DFT results

compound; space group; system; method; remark; result
amorphous Al2O3 with 7.2 OH per nm²; -; reaction Si(nPr)Cl3 → Si(nPr)Cl2* + Cl* (Si(nPr)Cl3 = trichloro(propyl)silane), 1.11 nm² cell, gas at 10 Pa; transition-state theory on ωB97M-V//r²SCAN+rVV10; "r2SCAN+rVV10 missed its lab check on sticking probabilities; includes a surface proton's move; one patch of a glass that a learned potential made; the product can fall back, so it assumes a further step that takes 1 s; the slab has a lower form; with estimated vibrations"; "log10 of the net rate per site in s⁻¹, ignoring competing reactions (150 °C) -8.8; log10 of the net rate per site in s⁻¹, ignoring competing reactions (250 °C) -10.0; log10 of the net rate per site in s⁻¹, ignoring competing reactions (350 °C) -10.8; log10 of the net rate per site in s⁻¹, ignoring competing reactions (450 °C) -11.4"
AlN; P63mc, hexagonal; cleavage along the (11-20) plane, wurtzite, cleaved across the 1.55 Å interlayer spacing, mixed Al/N termination on both faces; DFT-r2SCAN; -; "traction (at a rigid opening of 0.15 Å) 27.3 GPa; traction (at a rigid opening of 0.3 Å) 40.8 GPa; traction (at a rigid opening of 0.45 Å) 45.6 GPa; traction (at a rigid opening of 0.51 Å) 45.9 GPa; traction (at a rigid opening of 0.6 Å) 45.2 GPa; traction (at a rigid opening of 0.8 Å) 40.3 GPa"
gaseous Co(EtCp)H⁺; -; triplet, rearranged, cation of: (ethylcyclopentadienyl)hydridocobalt; ωB97X-D3(BJ); -; "shortest Co-C distance 2.162 Å; shortest Co-H distance 2.321 Å"
amorphous HfO2 with 6.7 F per nm²; -; ligand transfer F* + Ga(NMe2)3 → NMe2* + GaF(NMe2)2, which hands NMe2 to a top Hf atom (originally bonded to 5 F and 1 O), 1.19 nm² cell; ωB97M-V//r²SCAN+rVV10; "r2SCAN+rVV10 missed its lab check on barriers; a higher saddle may lie on the way; a lower path may exist; one patch of a glass that a learned potential made; the product has a lower form; the surface is metastable, as it has a lower form"; overall barrier (largest rise from any state to a later one, desorption included) 2.92 eV
one Pd atom on free-standing pristine monolayer 1T-SnS2; -; where it lands; r²SCAN+rVV10; -; "Hirshfeld moment of Pd 0.00 μB; net spin moment 0 μB"
reaction O2CH(g) + e⁻ → CO2⁺(g) + H⁻(g) + e⁻; -; parent molecule: the neutral radical of the formato ligand; PBE0-D3(BJ)//ωB97X-D3(BJ); not checked against measurements; thermochemical threshold energy at 0 K 12.60 eV
HfRhGe; Pnma, orthorhombic; at the r2SCAN equilibrium geometry, lattice constants ordered b < a < c; r²SCAN + Boltzmann transport with a constant mean free path; "this method missed its lab check; the bands' parts of the mean Hall coefficient nearly cancel, so unequal scattering could change even its sign"; "ordinary weak-field Hall coefficient at 295 K (negative if electron-like) (field along a) -1.18 ×10⁻¹⁰ m³/C; ordinary weak-field Hall coefficient at 295 K (negative if electron-like) (field along b) 2.04 ×10⁻¹⁰ m³/C; ordinary weak-field Hall coefficient at 295 K (negative if electron-like) (field along c) 1.52 ×10⁻¹⁰ m³/C; ordinary weak-field Hall coefficient at 295 K (negative if electron-like) (averaged over directions) 0.792 ×10⁻¹⁰ m³/C"
reaction Mo((CH3)3CN)2(N(CH3)2)2* → Mo((CH3)3CN)2(CH3NCH2)(N(CH3)2)* + H* on Mo(111); -; -; rev-vdW-DF2; -; "C-H distance in the transition state (breaking bond) 1.47 Å; magnitude of the transition state's imaginary frequency (rigid slab) 791 cm-1; net Bader charge on the adsorbate in the transition state -2.13 e; zero-point correction to the forward barrier -0.12 eV"
a free-standing (111) film of 8 cation layers cut from monoclinic (P21/c) Hf0.5Zr0.5O2; -; Hf and Zr in alternate planes, with 4 H2O taken up on each face per 49 Å² cell; r²SCAN+rVV10; "not checked against measurements; sensitive to the arrangement of H"; "mean cation Bader charge in cation layer 1 (counted from the face with the higher vacuum level) 2.67 e; mean cation Bader charge in cation layer 2 (counted from the face with the higher vacuum level) 2.66 e; mean cation Bader charge in cation layer 3 (counted from the face with the higher vacuum level) 2.66 e; mean cation Bader charge in cation layer 4 (counted from the face with the higher vacuum level) 2.66 e; mean cation Bader charge in cation layer 5 (counted from the face with the higher vacuum level) 2.66 e; mean cation Bader charge in cation layer 6 (counted from the face with the higher vacuum level) 2.66 e"
Ni(cyclo[CCHCHCHCH]) adsorbed on Al/Ni-terminated NiAl(110) precovered with 1.8 Ni(Cp) per nm²; -; 1.64 nm² cell; rev-vdW-DF2; -; "shortest bond from adsorbate Ni to surface Ni 2.41 Å; shortest bond from adsorbate Ni to surface Al 2.56 Å; shortest bond from adsorbate C to surface Al 2.05 Å; shortest bond from adsorbate C to surface Ni 2.25 Å; longest Ni-C bond length within the adsorbate 2.23 Å; longest C-C bond length within the adsorbate 1.48 Å"
a-SiCN:H (39 at.% H, Si36N22C28H54); -; reaction Si-CH3 + HF → Si-F + CH4 of one molecule with one Si-CH3 bond, average of 3 typical bonds; r²SCAN+rVV10; "barely checked against measurements; the glass is a bond-switching model; probably about 0.2 eV too low, to judge by coupled cluster on molecules"; "transition-state energy (relative to the free gas and the empty glass) 1.41 eV; activation barrier (from the molecule's lowest state beside the bond) 1.69 eV"
a-InGaZnO4 at a low density of 5.24 g/cm³; -; Zn atom (bonded to 4 O at 1.88 to 2.10 Å), defect-free quenched configuration #8; r²SCAN with semicore states; "such values missed their lab check; a learned potential made the glass"; quadrupole coupling C_Q of ⁶⁷Zn 27.3 MHz
SiFI adsorbed on Si-terminated NiSi2(111); -; -; r²SCAN+rVV10//rev-vdW-DF2; "the same calculation in rev-vdW-DF2 missed its lab check; some starts fell apart, so it may be short-lived"; formation energy (against HF(g), SiH4(g), HI(g) and H2(g)) -2.30 eV
dehydrated a-SiO2 surface carrying free OH groups (1.4 per nm²) alongside strained, exposed Si atoms; -; "surface O atom (bonded to 2 Si, and to Hf of the adsorbate; 0.8 Å below the adsorbate-free surface's top heavy atom) beside intact adsorbed Hf(OMe)4, adsorbate coverage of 0.69 per nm²"; r²SCAN ΔSCF on r²SCAN+rVV10 geometries; "its lab check passed, but had no case like this; one small patch, and a learned potential made the glass; the surface is metastable, as it has a lower form; at best metastable, as a reacted form is lower"; "core-level O 1s binding energy (from the vacuum level of the adsorbate-free surface, calibrated to one measured line) 537.62 eV; core-level O 1s binding-energy shift (relative to the substrate's own line) -0.55 eV; initial-state part of the O 1s shift (relative to the substrate's own line) 0.04 eV; final-state (screening) part of the O 1s shift (relative to the substrate's own line) -0.59 eV"
gas-phase dissociation tBuCOOH⁺ → (CH3)2CC(O)OH + CH3⁺; -; parent molecule: pivalic acid; ωB97M-V//ωB97X-D3(BJ); not checked against measurements; dissociation energy at 0 K 3.20 eV
amorphous In-Ga-Zn oxide (In:Ga:Zn = 1:2:1); -; "In atom (bonded to 6 O; 3.63 Å from the defect) at an O vacancy holding one H (charge -1; as H on metal; the missing O was bonded to 3 Ga; nearest metals Ga at 1.4 Å, Zn at 2.0 Å, Ga at 2.3 Å, Zn at 3.0 Å and Ga at 3.2 Å)"; DFT-r2SCAN; "such values missed their lab check, which had only other elements; a learned potential made the glass; metals trap two of the electrons, and in HSE06 such forms are almost never as stable as charge +1; the sign means little, as η is near 1"; "quadrupole coupling C_Q of ¹¹⁵In 195 MHz; field-gradient asymmetry η 0.96"
(111) surface of TiN with a full oxygen overlayer where the next nitrogen layer would lie and hydrogen on every third oxygen atom; -; "surface O atom (bonded to 3 Ti; accepting an H bond from N; 0.1 Å below the adsorbate-free surface's top heavy atom) beside reacted SiMe2(NMe2)2 (turned into C6H19N2Si (with H from the slab, with no bond to the surface)), adsorbate coverage of 1.08 per nm²"; RPBE ΔSCF on r²SCAN+rVV10 geometries; "its lab check passed, but had no case like this; an idealized termination; other products may be lower; the hole is probably overscreened in this small cell"; core-level O 1s binding energy (from the Fermi level, calibrated to one measured line) 530.32 eV
coherently strained W on Al(110); -; 3 atomic layers; r²SCAN+rVV10; -; "work function 4.38 eV; shortest distance from the first layer to substrate Al 2.76 Å; magnitude of the top layer's Hirshfeld spin moment per atom 0.00 μB; top layer's d-band centre relative to the Fermi level 0.14 eV"
reaction TiCl4* + SiI3* → TiCl3* + SiClI3* on Si-terminated C49-TiSi2(021) (axes a < c < b); -; -; r²SCAN+rVV10//rev-vdW-DF2; "this method puts whole depositions too far uphill; the surface itself rearranges; an adsorbate has partly split"; reaction energy (each species adsorbed separately) -0.11 eV
gas-phase reaction Mo(iPr-amd)3 + NH3 → Mo(NH2)(iPr-amd)2 + HiPr-amd; -; iPr-amd: N,N'-diisopropylacetamidinato; transition-state theory on PBE0-D3(BJ); "not checked against measurements; the saddle lies below the separated products; a ground state's spin is unsure; the barrier from the reactants' complex may be much higher"; "log10 of the rate per molecule in s⁻¹ under 100 Pa of the co-reactant (200 °C) -0.9; log10 of the rate per molecule in s⁻¹ under 100 Pa of the co-reactant (300 °C) 0.1; log10 of the rate per molecule in s⁻¹ under 100 Pa of the co-reactant (400 °C) 0.4"
reaction Rh(chd)* → Rh(cyclo[CH2CHCHCHCHCH])* + H* on Rh(111); -; chd: 1,3-cyclohexadiene; r²SCAN+rVV10//rev-vdW-DF2; "the same calculation in rev-vdW-DF2 missed its lab check; the slab's lower magnetic state isn't used"; activation barrier from the adsorbed reactant 0.51 eV
the gas-phase dissociation GaCl(OH) → Ga(OH) + Cl; -; -; ωB97M-V//ωB97X-D3(BJ); not checked against measurements; bond dissociation energy at 0 K 2.07 eV
gas-phase reaction HfI4 + Si(OH)(OSiH3)3 → Hf(OH)I3 + SiI(OSiH3)3; -; "second reactant: a molecular model of a lone silanol; surface modeled: silica"; PBE0-D3(BJ)//ωB97X-D3(BJ); "not checked against measurements; the saddle lies below the separated products; another of the model's groups binds in the highest saddle, which may lie too low"; activation enthalpy at 298 K (from separated reactants, singlet path) 17.2 kJ/mol
Bi_Se in free-standing monolayer 2H-MoSe2; -; -; DFT-HSE06; such sites, shapes and spins missed their lab check; "net spin moment (charge -1) 0.0 μB; distance from the Bi atom to its nearest neighbour, Mo (charge -1) 2.82 Å; Bader charge of the Bi atom (charge -1) 0.14 e"